First-principles data

## Ba2Cr2F11Tl (I4/mmm, no. 139)
r2SCAN+U results
number of electrons in occupied 3d states per Cr atom: 3.9
occupied Cr 3d band centre relative to the VBM: -1.98 eV
number of electrons in occupied 2p states per F atom: 5.7
occupied F 2p band centre relative to the VBM: -3.47 eV

## GaMnO8Pa2 (C2/m, no. 12)
r2SCAN shifted to the HSE06 gap results
long-wavelength refractive index: 2.12
ε_inf: 4.49
RI at 589 nm: 2.18
birefringence Δn at long wavelengths: 0.176
Δn at 589 nm: 0.194
Abbe number: 27

## Cs2TiO(P2O7) (Pnma)
r2SCAN shifted to the HSE06 gap results
lowest photon energy with direct absorption coefficient α_dir ≥ 1 μm⁻¹: 5.70 eV
theoretical excess of the optical onset over the energy gap: 0.06 eV
lowest photon energy with direct absorption coefficient α_dir ≥ 10 μm⁻¹: 6.59 eV
direct contribution to the absorption coefficient at 589 nm: 0.00 per μm
ideal solar cell efficiency η (thickness L = 0.5 μm, direct absorption): 0.0 %

## LaYPdSe3 (P21/m)
r2SCAN results
mh* along b: 0.68 m_e
m* of holes at 5° from the a-axis: 1.8 m_e
valence-band hole effective mass at an angle of 5° to the reciprocal axis c*: 12 m_e